Simulation summary

Q: What does DFT (r2SCAN) give for the $\mathrm{Ta_{Zr}}$-$\mathrm{Mg_{Zr}}$ complex in m-ZrO$_2$ (in the q = -1 charge state)?
A: The Bader charge of O (one atom 1.1 Å from the defect's centre) is -1.27 e, the Bader charge of O (one atom 1.5 Å from the defect's centre) is -1.30 e, the Bader charge of O (one atom 2.5 Å from the defect's centre) is -1.26 e, the Bader charge of O (one atom 2.6 Å from the defect's centre) is -1.38 e, the Bader charge of O (one atom 2.8 Å from the defect's centre) is -1.35 e and the Bader charge of O (one atom 2.9 Å from the defect's centre) is -1.38 e.

Q: What does DFT (r2SCAN) give for Ca on Al's site next to Ga on Al's site in alpha-Al2O3 (R-3c) (charge -1)?
A: The Bader charge of O (one atom 1.4 Å from the defect's centre) is -1.55 e, the Bader charge of O (one atom 1.5 Å from the defect's centre) is -1.53 e, the Bader charge of O (one atom 2.3 Å from the defect's centre) is -1.62 e, the Bader charge of O (one atom 2.5 Å from the defect's centre) is -1.65 e, the Bader charge of O (one atom 2.6 Å from the defect's centre) is -1.58 e and the Bader charge of O (one atom 2.7 Å from the defect's centre) is -1.63 e.

Task: estimate the r2SCAN on r2SCAN+rVV10 geometries result for a surface O atom (bonded to H and Si, and to Hf of the adsorbate; donating an H bond to O; 2.7 Å below the adsorbate-free surface's top heavy atom; one of 2 alike) beside intact adsorbed HfI4 on a-SiO$_2$ carrying 2.1 trimethylsilyloxy groups and 2.1 OH per square nanometre (0.69 nm⁻² coverage) (remark: one small patch, and a learned potential made the glass; the surface is metastable, as it has a lower form).
Answer: Bader charge of O (ground state) -1.53 e, Bader charge of O (with the core hole, counting its charge) -0.92 e and range of the initial-state O 1s shifts over the like atoms (highest less lowest) 0.05 eV

Q: What does DFT (r2SCAN) give for the $\mathrm{Zr_{Ga}}$-$\mathrm{Zn_{Ga}}$ complex in β-Ga$_2$O$_3$ (C2/m) (charge 0, on the Ga site with 6 O at 1.94 to 2.07 Å, atom: O with 1 Ga at 1.83 Å, 1 Zr at 1.97 Å and 1 Zn at 2.09 Å, 2.0 Å from the defect)?
A: The Bader charge of O (ground state) is -1.29 e and the change in the Bader charge of O (from the perfect crystal) is 0.01 e.

Q: What does DFT (r2SCAN) give for the $\mathrm{V_{O}}$-$\mathrm{F_{O}}$ complex in HfSiO$_4$ (I4$_1$/amd) (charge -1, atom: O with 1 Si at 1.75 Å and 2 Hf at 2.10 to 2.21 Å, 4.8 Å from the defect)?
A: The Bader charge of O (ground state) is -1.43 e and the change in the Bader charge of O (from the perfect crystal) is 0.05 e.

Task: estimate the DFT (r2SCAN) result for Ag on Zn's site next to a vacancy of Zn in wurtzite ZnO (P63mc) (charge -1, atom: O with 2 Zn at 1.90 Å and 1 Ag at 1.93 Å, 1.9 Å from the defect).
Answer: Bader charge of O (ground state) -1.04 e

Q: What does DFT (r2SCAN) give for the $\mathrm{La_{Hf}}$-$\mathrm{F_{O}}$ complex in monoclinic HfO$_2$ (charge state -2, at the O site coordinated by 3 Hf at 2.04–2.14 Å)?
A: The Bader charge of O (mean over 2 atoms 3.8 Å from the defect's centre) is -1.33 e and the Bader charge of Hf (one atom 4.0 Å from the defect's centre) is 2.53 e.